{"formula": "a free-standing (110) film of 8 cation layers cut from polar orthorhombic (Pca21) HfO2", "case": "polar axis c, with 2 H2O taken up on each face per 36 Å² cell", "xc": "r²SCAN+rVV10", "remark": "not checked against measurements", "avg. bond length (cation layer no. 1 from the surface, top/bottom avg.) [angstrom]": 2.091, "avg. bond length (cation layer no. 2 from the surface, top/bottom avg.) [angstrom]": 2.119, "avg. bond length (cation layer no. 3 from the surface, top/bottom avg.) [angstrom]": 2.129, "avg. bond length (cation layer no. 4 from the surface, top/bottom avg.) [angstrom]": 2.129}
{"formula": "the reaction HCO* → CH* + O* on Si-terminated C54-TiSi2(111)", "xc": "harmonic transition-state theory on rev-vdW-DF2", "remark": "this method missed its lab check on barriers; the surface itself rearranges; no saddle, as the path falls straight to the products", "decadic logarithm of the forward rate coefficient in s⁻¹ at 200 °C": 8.9, "decadic logarithm of the forward rate coefficient in s⁻¹ at 300 °C": 9.6, "decadic logarithm of the forward rate coefficient in s⁻¹ at 400 °C": 10.1, "log10 of the backward rate constant in site⁻¹ s⁻¹ at 300 °C and unit coverages": -2.6}
{"formula": "P42/nmc ZrO2 with 12.5 cation% Ce layered plane by plane into adjacent cation planes normal to the polar phase's c-axis", "case": "stress-free, Zr28Ce4O64 cell", "xc": "HSE06", "remark": "not checked against measurements", "calculated band-gap energy (counting any defect levels) [eV]": 4.16}
{"formula": "layer of F adatoms on the (110) surface of W", "case": "1.14 nm² cell", "xc": "optB88-vdW//rev-vdW-DF2", "remark": "may be far too high, as forms that rebuild the surface were set aside", "mean reaction energy per adsorbate for forming the adlayer from F2(g), at 22.8 nm⁻² [eV]": -3.03}
{"formula": "amorphous In-Ga-Zn-O (In:Ga:Zn = 3:1:1)", "case": "O atom (bonded to 3 In and 1 Ga at 1.86 to 2.60 Å), defect-free, quenched sample 3", "xc": "LAK on r²SCAN geometries", "remark": "such values missed their lab check; a learned potential made the glass", "C_Q(¹⁷O) [MHz]": -3.52}
{"formula": "[Cu(NO3)2(H2O)2]⁻(aq)", "case": "tetrahedral, singlet, ligand bound by 2 O; ligand, in any protonation state: nitrate", "xc": "B3LYP-D4/C-PCM with no outer waters", "O-H bond distance (most positive H) [angstrom]": 0.970, "zero-point energy (ZPE) [kJ/mol]": 208.3, "coordination number of Cu": 4}
{"formula": "Al substituting for In near the a-Al2O3/a-In3GaZn2O8 interface", "case": "2.3 Å into the amorphous In3GaZn2O8 from interface 1", "xc": "HISS", "remark": "one site in one model; a metastable level in HSE06; the same calculation in HSE06 missed its lab check", "(+2/+1) charge transition level above the VBM of amorphous In3GaZn2O8 [eV]": 1.73, "(+1/0) charge transition level above the VBM of amorphous In3GaZn2O8 [eV]": 1.32}
{"formula": "amorphous In-Ga-Zn oxide (In:Ga:Zn = 3:1:2)", "case": "O atom (bonded to 1 In and 3 Zn; to 1 Ga and 3 Zn without the defect; 2.61 Å from the defect) at an O vacancy (charge +2; the missing O was bonded to 1 In, 2 Ga and 1 Zn; nearest metals Zn at 2.0 Å, In at 2.1 Å, Ga at 2.2 Å, Ga at 2.3 Å and In at 3.7 Å)", "xc": "r²SCAN", "remark": "such values missed their lab check; a learned potential made the glass; includes a lasting rearrangement of the glass", "C_Q(¹⁷O) [MHz]": 4.68, "asymmetry parameter of the nuclear quadrupole interaction": 0.14}
{"formula": "gas-phase reaction [Sr(NH2)2]2 → 2 Sr(NH2)2", "xc": "PBE0-D3(BJ)", "remark": "not checked against measurements", "ΔH_298K of dissociation [kJ/mol]": 277.7, "reaction entropy at 298 K and 1 bar [J/(mol K)]": 175}
{"formula": "clean anatase TiO2(101)", "case": "surface O atom (bonded to Ti, and to Mo of the adsorbate; 0.3 Å above the adsorbate-free surface's top heavy atom) beside reacted MoF6 (split into F5Mo (on O and Ti) and F (on Ti)), coverage 0.86 per nm²", "xc": "r²SCAN on r²SCAN+rVV10 geometries", "remark": "other products may be lower", "Bader charge on O in the ground state [e]": -0.91}
{"formula": "gas-phase reaction Si(vinyl)(NMe2)3 → Si(NMe2)3 + vinyl", "xc": "a collision-limit estimate on CCSD(T)//PBE0-D3(BJ)", "remark": "not checked against measurements", "log10(k∞,max/s⁻¹) at 200 °C": -26.5, "log10(k∞,max/s⁻¹) at 300 °C": -18.4, "log10(k∞,max/s⁻¹) at 400 °C": -12.8}
{"formula": "a-InGaZnO4 (low density, 5.24 g/cc)", "case": "In atom (neighbours O at 2.14, 2.15, 2.20, 2.20, 2.35 and 2.59 Å; nearest metal Ga at 3.00 Å; 5.25 Å from the defect) at an O vacancy (charge +1; the missing O was bonded to 2 Ga and 1 Zn; nearest metals Ga at 1.7 Å, Ga at 1.8 Å, Zn at 3.3 Å, Ga at 3.9 Å and In at 3.9 Å)", "xc": "LAK on r²SCAN geometries", "remark": "not checked against measurements; a learned potential made the glass; the isotropic part lacks core polarization; this form is never the stable one in HSE06", "isotropic hyperfine parameter a for In-115 [MHz]": 32.9, "¹¹⁵In hyperfine coupling tensor principal component (smallest in magnitude) [MHz]": 31.3, "intermediate-magnitude principal value of the ¹¹⁵In hyperfine tensor [MHz]": 31.5, "principal ¹¹⁵In hyperfine coupling constant of greatest magnitude [MHz]": 36.0}